First-principles data

crystal & symmetry & case & theory & result \\
\hline
MgCuP & F-43m & - & r2SCAN meta-GGA & shear modulus G 45 GPa; Young's modulus 118 GPa \\
Ag3 La1 Ni4 O12 & Im$\bar{3}$ & (100)-oriented surface & r2SCAN meta-GGA & E$_{surf}$ 1.96 J/m² \\
Co1 Fe1 Mn2 P2 & Pmc2$_1$ & - & a search for other structures (r2SCAN, from learned potentials' guesses) & ΔE from this crystal to the lowest-energy alternative found by structure search 22 meV per atom \\
CaAlSiH & P3m1 & - & r2SCAN meta-GGA & shear modulus G 43 GPa; Young's modulus 103 GPa \\